Calculated properties

wurtzite GaN, Ge–In defect pair (GeGa–InGa), charge state +1 | r2SCAN | Bader charge of N (one atom 3.6 Å from the defect's centre): -1.61 e | Bader charge of Ga (mean over 4 atoms 4.2 Å from the defect's centre): 1.62 e | Bader charge of Ga (one atom 4.8 Å from the defect's centre): 1.62 e
amorphous oxide of Ga and Zn in the atomic ratio 1:1, O atom (neighbours Ga at 1.88 Å (which has 4 O), Zn at 1.97 Å (4 O), Ga at 2.00 Å (6 O)), defect-free, melt-quenched sample 7, broadened by 1 eV, energy scale aligned to the experimental peak of ZnO | r2SCAN with half a core hole (remark: such values missed their lab check; a learned potential made the glass) | onset of the O K-edge absorption (where the cross-section reaches 0.25 Mb): 532.20 eV | centroid of the O K-edge absorption (over 528 to 548 eV): 538.81 eV | peak energy of the O K-edge absorption (1st of 2 peaks): 535.2 eV | peak energy of the O K-edge absorption (2nd of 2 peaks): 538.5 eV
amorphous In-Ga oxide (In:Ga = 1:2), In atom (neighbours O at 2.07, 2.12, 2.14, 2.19 and 2.26 Å; nearest metal Ga at 2.95 Å; 2.86 Å from the defect) at interstitial H (charge +1; as a hydroxyl; nearest metals Ga at 2.5 Å, In at 2.9 Å, In at 2.9 Å, Ga at 3.0 Å and Ga at 3.2 Å) | LAK on r2SCAN geometries (remark: such values missed their lab check, which had only other elements; a learned potential made the glass; the structure isn't a minimum in HSE06) | quadrupole coupling C_Q of ¹¹⁵In: 199 MHz | field-gradient asymmetry η: 0.84
cubic AlAs, O–O defect pair (OAs–OAs), charge +2, C2v symmetry, local vibrational mode: the 8th highest of 10 found about its light atoms, in a phonon gap | r2SCAN (remark: its lab check passed, but had no case like this; further local modes may be missing) | harmonic wavenumber: 248 cm-1 | harmonic wavenumber (¹⁸O in place of ¹⁶O at both of the defect's O): 246 cm-1
Au adatom on W(211) | PBEsol (remark: the same calculation in r2SCAN+rVV10 missed its lab check on metal adatoms) | adsorption energy from the free atom (negative if bound): -4.517 eV
sinoite (Si2N2O), N–N defect pair (NO–NO), charge -1, spin 1/2, about Cs symmetry, nucleus: N with 2 Si at 1.70 Å, part of the defect and with the most spin | r2SCAN on HSE06 geometries (remark: this charge is never the stable one; in a test radical the isotropic part was over 25% off the all-electron value) | isotropic ¹⁴N hyperfine coupling a: 47.2 MHz | axial ¹⁴N hyperfine coupling b (A∥ = a + 2b): 36.5 MHz
β-Ga2O3 (C2/m, No. 12), Fe–N defect pair (FeGa–NO), charge +1, spin 5/2, on the Ga site with 6 O at a mean 2.00 Å and the O site with 3 Ga at a mean 1.87 Å, about Cs symmetry, nucleus: Ga with 4 O at 1.83 to 1.86 Å, 3.34 Å from the atom with the most spin, mean of 2 alike | HSE06 (remark: the isotropic part lacks core polarization) | principal ⁶⁹Ga hyperfine value (smallest in size): 5.11 MHz | principal ⁶⁹Ga hyperfine value (middle in size): 5.64 MHz | principal ⁶⁹Ga hyperfine value (largest in size): 7.78 MHz
amorphous oxide of Ga and Zn in the atomic ratio 2:1, Ga atom (neighbours O at 1.88, 1.89 and 1.98 Å; H at 1.55 Å; nearest metal Ga at 3.02 Å; 1.55 Å from the defect) at interstitial H (charge -1; as H on metal; nearest metals Ga at 1.6 Å, Ga at 3.3 Å, Ga at 3.4 Å, Ga at 3.5 Å and Ga at 3.5 Å) | r2SCAN (remark: not checked against measurements; a learned potential made the glass; usually not the lowest form at this charge; without the cell's charged background, about 0.2 eV higher per unit of positive charge; with the core hole its sign may differ) | initial-state Ga 1s binding-energy shift (relative to its element's mean in the defect-free film): 0.15 eV | initial-state Ga 1s binding-energy shift (relative to the same atom without the defect): -0.60 eV
ZB GaN containing 12.5% strontium and 12.5% hafnium (cation basis), unstressed, disorder represented by a single Ga36Sr6Hf6N48 quasirandom cell | r2SCAN (remark: not checked against measurements; sensitive to the k-mesh or electronic state) | energy relative to the wurtzite phase: 40.9 meV per formula unit
Si-doped Zn2SnO4 (P4122) with 6.25% of the Sn sites substituted (7.7×10²⁰ cm⁻³), periodically doped with neutral impurities, r2SCAN cell parameters from before doping, excluding SOC | r2SCAN (remark: not checked against measurements) | shift on doping of the lowest level into which the valence band edge splits: -0.004 eV | spectral weight of the lowest level into which the valence band edge splits: 77 % | shift on doping of the second-lowest level into which the valence band edge splits: 0.090 eV | spectral weight of the second-lowest level into which the valence band edge splits: 20 %
(100)-oriented NiO with a clean surface, reaction Ni* + 2 HCl(g) + 2 NH3(g) → Ni vacancy holding 2 H + NiCl2(NH3)2(g) at a top Ni atom (originally bonded to 5 O), lateral cell area of 1.38 nm² | r2SCAN+rVV10 (remark: not checked against measurements; another spin state is close in energy) | overall reaction energy per atom removed: -1.80 eV
TiSi2 (Cmcm, No. 63), Li in solid solution, Δμi ≤ 0 and vacancy E_f ≥ 0 as the only bounds on the rich limits, no limits from other compounds | r2SCAN (remark: not checked against measurements) | equilibrium activation energy of diffusion as an interstitial, from its most stable site (Ti-rich): 4.88 eV | equilibrium activation energy of diffusion as an interstitial, from its most stable site (Si-rich): 4.18 eV